Relaxed structures from a DFT study of interstitial O near the interface of Si2N2O on Si(001)

They can include metastable forms and reference structures, such as a clean host or a free molecule. Learned potentials proposed many of the starting structures, and made any amorphous part.

A periodic cell (H8N50O26Si161, charge -1, net moment 1 μB), relaxed in r2SCAN:
245
Lattice="11.5491 0 0 0 11.5491 0 -0.0578 0.2343 28.0609" pbc="T T T"
O 7.36 7.239 0.013
N 11.322 0.257 0.169
N 3.494 3.336 0.344
Si 6.561 0.045 0.713
Si 9.497 3.917 0.705
Si 5.855 7.203 0.672
Si 1.379 0.352 0.897
Si 1.373 7.774 0.885
Si 9.706 0.128 0.996
Si 5.087 3.662 0.954
Si 10.483 7.82 0.996
Si 2.071 4.037 1.126
O 5.565 8.639 1.299
Si 1.909 9.833 2.032
Si 9.642 5.873 2.072
Si 5.814 1.842 2.153
Si 5.938 9.919 2.241
Si 9.53 2.09 2.259
Si 5.615 5.581 2.259
Si 9.753 9.696 2.252
Si 1.671 2.111 2.412
Si 1.931 5.998 2.351
Si 3.793 1.97 3.514
Si 7.678 5.813 3.465
Si 3.862 9.897 3.459
Si 7.636 2.024 3.612
Si 11.487 5.799 3.595
Si 7.807 9.664 3.611
Si 0.098 9.768 3.609
Si 11.363 2.067 3.746
Si 3.827 5.978 3.688
Si 7.703 0.075 4.946
Si 3.827 3.937 4.889
Si 7.69 3.96 4.932
Si 7.681 7.722 4.92
Si -0.01 7.789 4.92
Si 3.877 7.958 4.912
Si 3.788 0.137 4.966
Si 11.508 0.098 5.016
Si 11.483 3.973 5.054
Si 1.891 0.12 6.346
Si 5.753 0.099 6.282
Si 1.925 3.929 6.291
Si 5.745 3.967 6.263
Si 1.932 7.817 6.272
Si 5.769 7.829 6.308
Si 9.609 7.771 6.3
Si 9.585 0.077 6.357
Si 9.56 3.957 6.36
Si 5.762 2.042 7.63
Si 1.938 5.864 7.621
Si 5.737 5.871 7.646
Si 1.908 2.042 7.686
Si 9.592 2.021 7.689
Si 9.593 5.868 7.699
Si 1.898 9.723 7.665
Si 5.761 9.748 7.672
Si 9.578 9.694 7.685
Si 3.846 2.046 9.01
Si 7.661 2.03 9.028
Si 11.526 2.031 9.031
Si 0.012 5.829 8.995
Si 3.822 5.839 9.022
Si 7.652 5.854 9.033
Si 3.829 9.735 9.029
Si 11.528 9.708 9.028
Si 7.66 9.739 9.058
Si 0.004 7.745 10.338
Si 3.826 7.773 10.341
Si -0.015 0.109 10.376
Si 3.837 0.143 10.375
Si 7.662 0.134 10.414
Si -0.006 3.931 10.419
Si 3.816 3.926 10.43
Si 7.665 3.925 10.425
Si 7.645 7.782 10.366
Si 9.611 7.741 11.647
Si 9.614 0.117 11.731
Si 1.915 0.178 11.731
Si 5.721 7.736 11.714
Si 1.919 7.772 11.703
Si 5.73 0.14 11.775
Si 1.895 3.914 11.825
Si 5.736 3.894 11.797
Si 9.611 3.909 11.775
Si 5.695 9.687 12.989
Si 9.622 9.667 12.953
Si 1.907 9.756 12.959
Si 5.748 5.824 13.12
Si 1.925 5.883 13.123
Si 9.575 5.871 13.069
Si 9.659 1.991 13.18
Si 1.89 2.008 13.268
Si 5.721 2.019 13.257
Si 7.665 9.549 14.211
Si 3.773 9.705 14.344
Si -0.001 9.829 14.281
Si 11.495 5.993 14.396
Si 7.736 1.94 14.53
Si 3.854 5.804 14.517
Si 7.677 5.779 14.477
Si 3.791 1.992 14.715
Si 11.515 2.042 14.698
Si 7.655 11.373 15.599
Si 3.777 7.807 15.719
Si 7.597 7.751 15.733
Si -0.022 7.999 15.667
Si 7.825 3.885 15.904
Si 0.002 4.185 15.851
Si 3.797 11.45 15.914
Si 11.436 11.493 15.943
Si 3.809 4.006 16.091
Si 9.556 8.217 16.905
Si 5.842 10.686 16.895
Si 1.853 7.862 17.076
Si 5.648 8.176 17.056
Si 5.901 3.654 17.218
Si 9.364 11.11 17.164
Si 9.738 4.415 17.321
Si 1.798 4.636 17.322
Si 1.824 11.098 17.251
O 9.287 0.996 18.006
N 1.675 6.299 18.025
N 1.908 9.441 17.979
N 9.096 9.583 18.055
N 6.086 2.179 18.265
H 10.074 3.349 18.29
O 5.314 7.249 18.418
O 1.498 3.487 18.484
Si 9.758 6.576 18.459
N 1.916 0.633 18.614
N 6.326 4.678 18.616
Si 6.148 0.481 18.726
N 8.248 7.146 19.088
Si 1.725 2.185 19.41
Si 5.5 5.955 19.398
Si 8.847 1.435 19.489
Si 6.649 3.251 19.5
Si 8.29 8.839 19.473
N 11.002 7.046 19.648
N 4.85 11.197 19.611
Si 3.305 0.319 19.716
Si 1.092 6.551 19.67
Si 1.641 9.451 19.677
N 7.492 0.458 19.88
N 4.099 5.104 19.948
H 7.905 6.664 19.913
O 6.806 9.369 19.93
N 3.371 2.026 19.953
N 8.246 2.994 19.968
O 0.06 9.661 20.005
N 2.082 7.904 20.331
O 10.118 1.137 20.452
Si 4.117 3.389 20.637
N 2.508 10.608 20.621
N 1.317 5.288 20.75
Si 10.833 8.412 20.713
Si 5.503 9.993 20.744
O 5.71 3.11 20.837
O 6.254 6.447 20.813
N 0.804 2.462 20.929
N 9.212 8.782 20.943
Si 2.984 5.444 21.183
N 4.715 8.568 21.406
Si 7.487 0.315 21.596
Si 10.848 2.036 21.592
Si 8.435 3.241 21.682
O 10.048 3.466 21.791
Si 1.331 3.884 21.762
N 3.047 3.86 21.838
Si 3.066 8.103 21.787
N 6.025 11.103 21.996
H 7.687 4.412 22.108
Si 5.887 7.428 22.082
O -0.029 8.244 22.181
Si 2.422 10.731 22.3
N 8.704 10.957 22.346
N 8.037 1.75 22.493
N 3.045 6.544 22.456
Si 8.659 9.273 22.487
N 7.15 8.439 22.74
O 3.611 11.683 22.742
O 1.07 11.354 22.882
N 2.613 9.209 23.002
Si 5.134 0.28 23.236
N 10.758 1.386 23.213
Si 9.132 0.694 23.415
N 5.172 1.993 23.373
H 6.053 2.488 23.405
N 0.815 4.241 23.42
N 5.352 6.355 23.429
Si 11.078 8.076 23.733
H 6.791 8.716 23.655
O 7.934 5.975 23.774
Si 0.814 1.044 23.896
N 2.202 2.083 23.941
Si 3.74 5.921 23.927
N 10.539 6.474 23.859
N 9.691 9.095 23.931
Si 3.88 2.566 24.289
N 3.503 4.268 24.399
Si 11.313 5.081 24.395
Si 1.897 3.637 24.635
Si 6.524 5.965 24.555
Si 9.204 5.907 24.727
Si 2.242 9.315 24.668
N 5.402 11.333 24.843
N 0.833 8.258 24.851
N 8.509 11.552 24.913
N 9.863 4.323 24.961
H 1.927 10.68 24.989
H 5.229 10.387 25.159
O 6.513 4.509 25.26
N 3.082 6.73 25.291
Si 9.208 10.03 25.302
O 0.587 0.693 25.462
O 6.511 7.209 25.605
Si 1.425 6.984 25.843
O 3.522 9.178 25.763
N 0.586 5.543 25.87
N 4.124 2.064 25.964
Si 5.42 0.97 26.086
N 6.861 1.965 26.122
O 8.955 6.673 26.135
O 8.124 9.201 26.201
N 9.799 1.742 26.285
N 1.635 3.26 26.309
O 10.428 10.498 26.278
Si 8.259 0.995 26.364
Si 9.758 3.437 26.417
Si 10.981 0.486 26.545
Si 7.748 7.675 26.543
Si 6.867 3.629 26.605
Si 3.527 7.759 26.582
Si 2.936 2.443 27.134
Si 0.784 4.429 27.239
N 8.373 3.893 27.339
N 1.967 7.627 27.359
O 4.726 7.349 27.521
O 5.461 11.696 27.498
O 5.795 4.209 27.625
H 10.002 8.173 27.647
N 10.783 3.967 27.675
O 2.389 1.029 27.777
N 8.152 0.346 28.011

A periodic cell (H8N50O26Si161, charge -1, net moment 1 μB), relaxed in r2SCAN:
245
Lattice="11.5491 0 0 0 11.5491 0 -0.0578 0.2343 28.0609" pbc="T T T"
O 7.351 7.462 0.07
N 11.328 0.235 0.163
N 3.499 3.333 0.353
Si 9.491 3.899 0.733
Si 6.543 11.482 0.678
Si 1.384 0.333 0.89
Si 5.1 3.693 0.928
Si 5.9 7.62 0.862
Si 9.703 0.09 0.982
Si 1.433 7.759 0.964
Si 10.562 7.786 1.048
Si 2.08 4.017 1.151
Si 1.926 9.817 2.05
Si 5.818 1.804 2.106
Si 9.645 5.853 2.104
Si 5.974 9.637 2.093
Si 5.608 5.699 2.187
Si 9.764 9.663 2.244
Si 9.531 2.05 2.253
Si 1.679 2.078 2.416
Si 1.964 5.964 2.392
Si 7.66 5.804 3.45
Si 3.922 9.758 3.382
Si 3.816 1.914 3.489
Si 7.628 1.982 3.591
Si 11.501 5.768 3.61
Si 7.797 9.611 3.566
Si 0.105 9.74 3.613
Si 11.366 2.031 3.742
Si 3.863 5.913 3.71
Si 3.845 0.042 4.893
Si 3.85 3.868 4.887
Si 7.678 3.929 4.902
Si 7.692 7.698 4.915
Si -0.001 7.761 4.925
Si 3.884 7.894 4.92
Si 7.704 11.573 4.911
Si 11.519 0.066 5.015
Si 11.49 3.935 5.055
Si 1.936 0.066 6.298
Si 5.769 0.058 6.265
Si 1.939 3.888 6.281
Si 5.758 3.926 6.264
Si 9.552 3.929 6.34
Si 9.614 7.747 6.299
Si 1.94 7.781 6.276
Si 5.782 7.799 6.307
Si 9.584 11.59 6.336
Si 5.772 2.001 7.621
Si 1.945 5.824 7.615
Si 5.745 5.838 7.64
Si 1.931 1.989 7.657
Si 9.59 1.989 7.668
Si 9.594 5.837 7.688
Si 1.911 9.694 7.656
Si 5.77 9.719 7.668
Si 9.583 9.67 7.682
Si -0.012 1.997 9.001
Si 3.856 2.017 9
Si 7.668 2.002 9.022
Si 0.016 5.8 8.985
Si 3.83 5.813 9.017
Si 7.658 5.829 9.03
Si -0.012 9.688 9.019
Si 3.838 9.712 9.025
Si 7.667 9.716 9.056
Si 0.009 7.722 10.326
Si 3.831 7.751 10.336
Si -0.01 0.089 10.368
Si 3.843 0.121 10.373
Si 7.668 0.112 10.413
Si 0.001 3.898 10.401
Si 3.823 3.9 10.422
Si 7.669 3.9 10.419
Si 7.651 7.76 10.363
Si 9.618 7.727 11.641
Si 9.621 0.103 11.73
Si 1.919 0.164 11.726
Si 5.726 7.72 11.711
Si 1.921 7.757 11.696
Si 5.735 0.126 11.774
Si 1.899 3.897 11.816
Si 5.74 3.878 11.794
Si 9.618 3.891 11.765
Si 1.909 9.742 12.955
Si 5.698 9.674 12.988
Si 9.627 9.654 12.951
Si 5.751 5.811 13.119
Si 1.926 5.869 13.116
Si 9.58 5.857 13.062
Si 9.661 1.98 13.18
Si 1.892 1.997 13.264
Si 5.724 2.008 13.256
Si 7.669 9.541 14.21
Si 3.775 9.699 14.343
Si 0.003 9.824 14.282
Si 11.498 5.988 14.393
Si 7.737 1.938 14.532
Si 3.853 5.801 14.514
Si 7.681 5.774 14.475
Si -0.03 2.039 14.697
Si 3.792 1.988 14.713
Si 7.659 11.369 15.596
Si 7.598 7.747 15.736
Si 3.777 7.805 15.723
Si -0.021 7.995 15.668
Si 7.823 3.886 15.909
Si 0.003 4.186 15.853
Si 3.797 11.446 15.912
Si 11.438 11.493 15.942
Si 3.805 4.005 16.089
Si 9.557 8.221 16.907
Si 5.844 10.691 16.894
Si 1.853 7.87 17.081
Si 5.649 8.18 17.062
Si 5.893 3.671 17.222
Si 9.365 11.117 17.165
Si 9.739 4.419 17.323
Si 1.798 4.647 17.327
Si 1.824 11.112 17.256
O 9.288 1.008 18.001
N 1.685 6.308 18.034
N 1.901 9.452 17.984
N 9.1 9.589 18.058
N 6.079 2.194 18.265
H 10.081 3.356 18.294
O 5.314 7.271 18.435
O 1.493 3.516 18.502
Si 9.765 6.581 18.462
N 1.926 0.668 18.606
N 6.301 4.695 18.626
Si 6.151 0.495 18.721
N 8.255 7.153 19.093
Si 1.724 2.212 19.423
Si 5.498 5.98 19.422
Si 8.847 1.458 19.482
Si 6.636 3.265 19.504
Si 8.294 8.848 19.477
N 11.013 7.049 19.647
N 4.852 11.216 19.606
Si 3.311 0.348 19.711
Si 1.107 6.559 19.681
Si 1.647 9.459 19.684
N 7.496 0.476 19.872
H 7.912 6.672 19.919
O 6.81 9.385 19.934
N 3.367 2.055 19.972
N 8.237 3.015 19.963
N 4.102 5.143 20.002
O 0.07 9.66 20.036
N 2.098 7.915 20.341
O 10.121 1.172 20.444
N 2.511 10.634 20.606
Si 4.111 3.418 20.667
Si 10.839 8.402 20.724
Si 5.505 10.011 20.746
O 5.705 3.125 20.846
N 1.327 5.317 20.785
O 6.267 6.477 20.831
N 0.802 2.495 20.945
N 9.219 8.785 20.947
Si 2.987 5.479 21.244
N 4.717 8.591 21.432
Si 7.489 0.335 21.587
Si 10.84 2.07 21.592
Si 8.425 3.264 21.676
O 10.037 3.498 21.787
Si 1.33 3.911 21.792
Si 3.063 8.132 21.809
N 3.047 3.884 21.877
N 6.022 11.133 21.988
H 7.679 4.434 22.109
Si 5.897 7.453 22.105
O -0.03 8.191 22.19
Si 2.413 10.781 22.279
N 8.71 10.979 22.334
N 8.031 1.771 22.484
N 3.027 6.587 22.521
Si 8.675 9.295 22.484
N 7.155 8.479 22.75
O 3.606 11.733 22.716
O 1.066 11.424 22.845
N 2.584 9.264 22.988
Si 5.127 0.322 23.218
N 10.744 1.424 23.214
Si 9.127 0.717 23.409
N 5.167 2.035 23.377
H 6.048 2.529 23.413
N 5.351 6.382 23.449
N 0.804 4.281 23.453
H 6.771 8.821 23.632
Si 11.086 8.074 23.75
O 7.9 6.025 23.787
Si 0.805 1.087 23.89
N 10.507 6.495 23.933
N 9.727 9.129 23.913
N 2.198 2.123 23.95
Si 3.75 5.977 23.992
Si 3.876 2.607 24.298
N 3.494 4.313 24.437
Si 11.311 5.114 24.449
Si 6.499 5.964 24.591
Si 2.186 9.358 24.645
Si 1.891 3.669 24.661
Si 9.16 5.89 24.741
N 0.872 8.214 24.843
N 5.39 11.355 24.816
N 8.498 11.571 24.896
N 9.86 4.332 24.993
H 1.772 10.694 24.958
H 5.213 10.407 25.121
O 6.548 4.474 25.229
Si 9.194 10.039 25.28
N 3.186 6.777 25.418
O 0.571 0.738 25.456
O 6.393 7.132 25.729
O 3.455 9.288 25.73
N 0.614 5.572 25.917
Si 1.493 7 25.902
N 4.12 2.076 25.965
Si 5.409 0.971 26.074
N 6.853 1.955 26.14
O 8.032 9.185 26.05
O 8.799 6.59 26.167
N 9.783 1.745 26.313
N 1.629 3.267 26.33
O 10.401 10.528 26.256
Si 8.249 0.981 26.365
Si 9.746 3.436 26.443
Si 10.973 0.496 26.541
Si 6.866 3.622 26.603
Si 7.665 7.707 26.568
Si 3.549 7.94 26.655
Si 2.936 2.444 27.142
H 10.144 7.253 27.055
Si 0.787 4.429 27.272
N 8.36 3.878 27.37
N 1.994 7.683 27.411
O 10.212 8.117 27.484
O 5.445 11.655 27.461
O 5.767 4.233 27.575
N 10.775 3.983 27.69
O 4.722 8.017 27.726
O 2.394 1.023 27.773
N 8.141 0.283 27.996

A periodic cell (H8N50O26Si161, charge -2), relaxed in r2SCAN:
245
Lattice="11.5491 0 0 0 11.5491 0 -0.0578 0.2343 28.0609" pbc="T T T"
O 7.362 7.232 0.008
N 11.323 0.262 0.166
N 3.495 3.341 0.333
Si 6.562 0.06 0.719
Si 9.496 3.921 0.709
Si 5.857 7.211 0.671
Si 1.381 0.354 0.899
Si 1.371 7.776 0.886
Si 9.706 0.133 1
Si 5.085 3.672 0.953
Si 10.488 7.821 0.997
Si 2.075 4.04 1.127
O 5.572 8.669 1.25
Si 1.907 9.835 2.03
Si 9.647 5.875 2.07
Si 5.814 1.854 2.152
Si 9.75 9.697 2.25
Si 5.934 9.926 2.233
Si 9.534 2.096 2.257
Si 5.619 5.591 2.259
Si 1.93 6.001 2.35
Si 1.673 2.115 2.41
Si 3.794 1.976 3.512
Si 7.681 5.82 3.46
Si 3.863 9.893 3.454
Si 7.638 2.029 3.607
Si 11.487 5.806 3.593
Si 7.802 9.661 3.603
Si 0.095 9.768 3.608
Si 11.365 2.067 3.743
Si 3.827 5.982 3.688
Si 7.702 0.075 4.94
Si 3.827 3.941 4.891
Si 7.691 3.965 4.929
Si 7.682 7.724 4.924
Si -0.01 7.792 4.926
Si 3.878 7.961 4.916
Si 3.793 0.137 4.962
Si 11.509 0.1 5.016
Si 11.485 3.976 5.05
Si 1.894 0.12 6.343
Si 5.754 0.101 6.281
Si 1.924 3.934 6.292
Si 5.748 3.97 6.264
Si 1.933 7.82 6.276
Si 5.771 7.832 6.311
Si 9.609 7.776 6.303
Si 9.584 0.078 6.354
Si 9.561 3.96 6.358
Si 5.764 2.044 7.629
Si 1.936 5.868 7.621
Si 5.739 5.874 7.645
Si 1.911 2.043 7.683
Si 9.593 2.023 7.685
Si 9.594 5.872 7.696
Si 1.902 9.727 7.663
Si 9.579 9.697 7.681
Si 5.761 9.75 7.671
Si 3.849 2.048 9.01
Si 7.663 2.031 9.028
Si 11.528 2.033 9.028
Si 0.01 5.835 8.996
Si 3.822 5.841 9.022
Si 7.653 5.855 9.031
Si 3.831 9.737 9.03
Si 11.529 9.712 9.025
Si 7.663 9.739 9.055
Si 0.005 7.752 10.34
Si 3.829 7.776 10.342
Si -0.012 0.112 10.377
Si 3.839 0.144 10.377
Si 7.664 0.134 10.413
Si -0.003 3.934 10.418
Si 3.818 3.928 10.431
Si 7.668 3.927 10.425
Si 7.648 7.784 10.366
Si 9.613 7.743 11.649
Si 9.616 0.12 11.73
Si 1.918 0.183 11.731
Si 5.724 7.736 11.713
Si 1.92 7.775 11.703
Si 5.734 0.143 11.772
Si 1.898 3.916 11.823
Si 5.738 3.895 11.794
Si 9.614 3.909 11.772
Si 5.697 9.689 12.987
Si 9.622 9.67 12.954
Si 1.91 9.76 12.959
Si 5.751 5.825 13.119
Si 1.93 5.883 13.12
Si 9.58 5.871 13.068
Si 9.662 1.993 13.178
Si 1.893 2.011 13.268
Si 5.724 2.021 13.254
Si 7.665 9.552 14.215
Si 3.777 9.707 14.346
Si 0.001 9.829 14.282
Si 11.502 5.992 14.397
Si 7.738 1.944 14.531
Si 3.857 5.806 14.519
Si 7.681 5.78 14.478
Si -0.031 2.042 14.701
Si 3.796 1.995 14.718
Si 7.657 11.38 15.6
Si 3.782 7.809 15.72
Si 7.599 7.753 15.733
Si -0.019 7.998 15.666
Si 7.83 3.888 15.903
Si 0.008 4.182 15.852
Si 3.802 11.455 15.915
Si 11.44 11.493 15.943
Si 3.813 4.008 16.091
Si 9.56 8.219 16.903
Si 5.845 10.685 16.892
Si 1.858 7.863 17.073
Si 5.652 8.18 17.057
Si 5.904 3.652 17.213
Si 1.828 11.099 17.247
Si 9.368 11.112 17.16
Si 9.742 4.42 17.317
Si 1.805 4.638 17.318
O 9.292 0.997 18.01
N 1.678 6.301 18.029
N 1.913 9.443 17.981
N 9.098 9.586 18.058
N 6.089 2.179 18.268
H 10.074 3.359 18.295
O 5.317 7.25 18.421
O 1.508 3.493 18.489
Si 9.762 6.579 18.458
N 1.919 0.634 18.617
N 6.329 4.677 18.617
Si 6.151 0.48 18.723
N 8.252 7.148 19.091
Si 1.73 2.187 19.408
Si 5.504 5.955 19.396
Si 8.849 1.435 19.489
Si 6.651 3.251 19.5
Si 8.294 8.842 19.471
N 4.852 11.198 19.614
Si 3.308 0.319 19.716
Si 1.094 6.553 19.668
N 11.006 7.05 19.653
Si 1.645 9.453 19.676
N 7.494 0.458 19.882
N 4.104 5.104 19.949
H 7.91 6.666 19.917
O 6.811 9.37 19.937
N 3.375 2.026 19.957
N 8.248 2.993 19.971
O 0.065 9.665 20.008
N 2.084 7.906 20.334
O 10.119 1.138 20.455
Si 4.121 3.39 20.638
N 2.512 10.608 20.624
Si 10.837 8.416 20.714
Si 5.506 9.995 20.744
O 5.713 3.112 20.84
N 1.32 5.291 20.751
O 6.256 6.446 20.814
N 0.806 2.464 20.929
N 9.216 8.786 20.944
Si 2.987 5.445 21.181
N 4.718 8.57 21.407
Si 7.489 0.317 21.597
Si 10.851 2.038 21.592
Si 8.436 3.241 21.682
O 10.049 3.467 21.792
Si 1.334 3.886 21.761
N 3.05 3.861 21.838
Si 3.069 8.105 21.787
N 6.026 11.105 21.998
H 7.69 4.412 22.109
Si 5.89 7.43 22.08
O -0.025 8.252 22.183
Si 2.424 10.731 22.302
N 8.706 10.959 22.347
N 8.037 1.752 22.495
N 3.049 6.546 22.455
Si 8.663 9.275 22.486
N 7.154 8.44 22.74
O 3.613 11.684 22.746
O 1.073 11.353 22.883
N 2.618 9.21 23.004
Si 5.136 0.282 23.238
N 10.76 1.387 23.212
Si 9.134 0.696 23.417
N 5.171 1.996 23.371
H 6.052 2.49 23.409
N 0.817 4.243 23.418
N 5.354 6.357 23.427
Si 11.082 8.082 23.735
H 6.799 8.71 23.658
O 7.937 5.977 23.77
Si 0.816 1.045 23.896
N 2.202 2.086 23.939
Si 3.743 5.923 23.926
N 10.544 6.479 23.856
N 9.693 9.098 23.932
Si 3.879 2.568 24.289
N 3.503 4.271 24.399
Si 11.317 5.086 24.394
Si 1.896 3.64 24.636
Si 6.528 5.968 24.553
Si 9.208 5.91 24.722
Si 2.25 9.315 24.671
N 5.405 11.337 24.844
N 0.836 8.263 24.853
N 8.509 11.555 24.912
N 9.866 4.328 24.956
H 1.939 10.683 24.989
H 5.24 10.39 25.162
O 6.514 4.513 25.256
N 3.085 6.736 25.285
Si 9.209 10.035 25.303
O 0.589 0.692 25.461
O 6.517 7.215 25.599
Si 1.429 6.987 25.844
O 3.529 9.179 25.766
N 0.593 5.545 25.866
N 4.123 2.065 25.96
Si 5.422 0.975 26.088
N 6.862 1.97 26.115
O 8.96 6.678 26.129
O 8.125 9.204 26.2
N 9.802 1.747 26.275
N 1.632 3.26 26.306
O 10.43 10.502 26.275
Si 8.261 1.001 26.365
Si 9.759 3.442 26.414
Si 10.983 0.491 26.546
Si 7.752 7.677 26.543
Si 6.869 3.633 26.603
Si 3.531 7.757 26.585
Si 2.935 2.445 27.134
Si 0.786 4.431 27.242
N 8.374 3.897 27.332
N 1.972 7.628 27.357
O 4.73 7.331 27.516
O 5.466 11.704 27.498
O 5.793 4.211 27.619
H 10.001 8.178 27.648
N 10.782 3.973 27.671
O 2.388 1.031 27.772
N 8.154 0.355 28.008

A periodic cell (H8N50O26Si161, charge -2), relaxed in r2SCAN:
245
Lattice="11.5491 0 0 0 11.5491 0 -0.0578 0.2343 28.0609" pbc="T T T"
N 11.336 0.222 0.159
O 7.318 7.151 0.199
N 3.48 3.278 0.404
Si 9.493 3.871 0.744
Si 9.671 0.019 0.887
Si 1.385 0.317 0.903
Si 5.874 7.452 0.945
Si 1.34 7.726 0.914
Si 10.456 7.736 1.003
Si 5.075 3.458 1.101
Si 2.069 3.992 1.163
Si 5.957 9.586 2.043
Si 1.881 9.782 2.035
Si 9.592 5.824 2.11
Si 9.397 1.977 2.21
Si 9.734 9.633 2.227
Si 5.549 1.521 2.253
Si 5.556 5.555 2.254
Si 1.615 2.072 2.443
Si 1.913 5.952 2.388
Si 3.9 9.776 3.344
Si 7.613 5.757 3.483
Si 7.753 9.6 3.544
Si 7.465 1.942 3.553
Si 3.7 1.991 3.617
Si 11.452 5.743 3.609
Si 0.065 9.725 3.603
Si 11.253 1.999 3.707
Si 3.804 5.905 3.735
Si 3.767 0.044 4.897
Si 7.64 3.87 4.9
Si 7.655 7.686 4.899
Si 11.506 7.744 4.915
Si 3.842 7.911 4.9
Si 7.665 11.565 4.894
Si 11.469 0.053 5.006
Si 3.734 3.91 4.977
Si 11.42 3.901 5.043
Si 5.72 11.593 6.244
Si 1.838 3.894 6.33
Si 5.71 3.923 6.261
Si 9.498 3.911 6.346
Si 9.572 7.735 6.294
Si 1.898 7.78 6.269
Si 5.742 7.795 6.292
Si 1.877 11.591 6.309
Si 9.537 11.572 6.33
Si 5.733 1.991 7.609
Si 1.879 5.835 7.636
Si 5.71 5.835 7.636
Si 1.881 1.973 7.667
Si 9.556 1.972 7.67
Si 9.557 5.826 7.689
Si 1.855 9.68 7.67
Si 5.734 9.715 7.66
Si 9.548 9.66 7.686
Si 3.82 2.01 8.992
Si 7.63 1.995 9.014
Si 11.497 1.985 9.012
Si 3.791 5.811 9.006
Si 7.623 5.832 9.029
Si 11.515 5.81 9.005
Si 3.801 9.706 9.017
Si 11.493 9.677 9.035
Si 7.629 9.713 9.054
Si 3.802 7.747 10.329
Si 11.521 7.721 10.346
Si 3.816 0.118 10.365
Si 7.642 0.111 10.41
Si 3.796 3.898 10.41
Si 7.642 3.896 10.41
Si 11.519 3.895 10.402
Si 7.624 7.761 10.363
Si 11.507 11.631 10.376
Si 9.593 0.102 11.737
Si 1.897 0.16 11.725
Si 5.699 7.724 11.707
Si 9.586 7.732 11.653
Si 1.9 7.758 11.697
Si 5.709 0.125 11.77
Si 1.877 3.898 11.813
Si 5.714 3.881 11.787
Si 9.591 3.893 11.768
Si 1.898 9.742 12.956
Si 5.681 9.676 12.985
Si 9.611 9.658 12.962
Si 5.735 5.815 13.113
Si 1.912 5.872 13.114
Si 9.561 5.86 13.066
Si 9.644 1.983 13.182
Si 1.88 1.997 13.26
Si 5.708 2.011 13.25
Si 7.651 9.547 14.206
Si 3.765 9.706 14.342
Si -0.003 9.831 14.284
Si 11.487 5.995 14.389
Si 7.72 1.946 14.526
Si 3.843 5.81 14.509
Si 7.665 5.781 14.473
Si 3.782 1.991 14.706
Si 11.512 2.043 14.691
Si 7.652 11.375 15.588
Si 3.783 7.814 15.722
Si 7.592 7.757 15.733
Si -0.012 8.002 15.667
Si 0.008 4.194 15.848
Si 7.816 3.894 15.903
Si 3.792 11.451 15.912
Si 11.444 11.501 15.946
Si 3.81 4.011 16.079
Si 9.56 8.23 16.89
Si 5.843 10.708 16.895
Si 1.866 7.879 17.085
Si 5.654 8.191 17.072
Si 5.894 3.693 17.227
Si 9.367 11.133 17.153
Si 9.742 4.423 17.311
Si 1.815 4.651 17.32
Si 1.832 11.118 17.275
O 9.284 1.029 17.975
N 1.723 6.309 18.017
N 1.914 9.457 17.989
N 9.114 9.6 18.032
N 6.08 2.218 18.253
H 10.089 3.361 18.278
Si 9.785 6.586 18.438
O 5.328 7.288 18.443
O 1.514 3.512 18.481
N 1.945 0.672 18.618
N 6.313 4.718 18.618
Si 6.156 0.519 18.717
N 8.278 7.159 19.073
Si 1.748 2.224 19.43
Si 5.516 5.998 19.44
Si 8.859 1.49 19.463
Si 6.65 3.285 19.498
Si 8.327 8.855 19.466
N 11.055 7.043 19.591
N 4.872 11.218 19.599
Si 3.333 0.353 19.729
Si 1.153 6.559 19.675
Si 1.691 9.455 19.703
N 7.503 0.513 19.846
N 8.252 3.046 19.949
H 7.932 6.683 19.903
O 6.852 9.406 19.934
N 3.394 2.065 19.97
N 4.125 5.151 20.004
O 0.117 9.639 20.066
N 2.162 7.912 20.331
O 10.152 1.209 20.396
N 2.543 10.637 20.623
Si 4.133 3.427 20.68
Si 10.88 8.36 20.71
O 5.728 3.137 20.839
N 1.359 5.324 20.778
O 6.297 6.489 20.836
Si 5.54 10.021 20.757
N 0.83 2.514 20.931
N 9.271 8.785 20.904
Si 3.015 5.492 21.252
N 4.774 8.599 21.446
Si 7.499 0.367 21.564
Si 10.863 2.094 21.566
Si 8.445 3.291 21.675
O 10.058 3.52 21.756
Si 1.35 3.923 21.809
Si 3.12 8.142 21.824
N 3.068 3.899 21.88
N 6.04 11.166 21.974
H 7.708 4.466 22.119
Si 5.96 7.454 22.145
O 0.022 8.008 22.137
N 8.739 11.006 22.243
Si 2.45 10.789 22.306
Si 8.748 9.326 22.436
N 8.061 1.788 22.463
N 3.08 6.595 22.523
O 3.633 0.216 22.71
N 7.253 8.467 22.752
O 1.109 11.441 22.864
N 2.634 9.271 23.01
Si 5.154 0.361 23.216
N 10.779 1.437 23.173
Si 9.178 0.709 23.35
N 5.162 2.078 23.37
N 0.776 4.307 23.431
H 6.045 2.559 23.484
N 5.407 6.398 23.485
Si 11.14 8.051 23.711
H 6.986 8.651 23.721
N 9.912 9.245 23.741
Si 0.845 1.136 23.875
N 2.199 2.203 23.922
O 7.92 6.014 23.925
Si 3.804 5.994 24.006
N 10.465 6.552 24.06
Si 3.863 2.639 24.308
N 3.493 4.346 24.444
Si 11.252 5.118 24.433
Si 1.874 3.751 24.699
Si 6.521 6.063 24.723
Si 2.232 9.347 24.686
N 0.915 8.193 24.813
N 5.456 11.389 24.792
N 8.616 11.527 24.834
Si 9.135 5.987 24.976
H 1.794 10.684 24.972
N 9.84 4.373 25.057
H 5.463 10.425 25.1
Si 9.434 10.038 25.195
O 6.435 4.603 25.44
N 3.212 6.788 25.415
O 0.656 0.84 25.451
O 6.363 7.356 25.695
N 0.708 5.482 25.84
O 3.458 9.278 25.822
Si 1.514 6.963 25.863
N 6.937 1.968 26.049
N 4.14 2.075 25.962
O 8.643 8.943 26.006
Si 5.467 1.009 26.057
O 10.657 10.537 26.135
Si 8.318 0.955 26.264
N 9.836 1.743 26.29
N 1.663 3.238 26.354
O 8.64 6.59 26.363
Si 11.062 0.528 26.522
Si 9.767 3.432 26.466
Si 6.885 3.599 26.669
Si 3.547 7.894 26.705
Si 7.527 7.966 26.716
O 6.618 9.43 27.087
Si 2.958 2.41 27.164
Si 0.808 4.403 27.274
N 8.389 3.837 27.402
N 1.94 7.64 27.389
O 5.513 11.727 27.447
H 10.014 8.052 27.645
N 10.8 3.97 27.72
O 2.401 0.985 27.787
O 5.826 3.935 27.788
N 8.251 11.599 27.777
O 4.598 7.762 27.882
Si 6.685 10.736 28.034
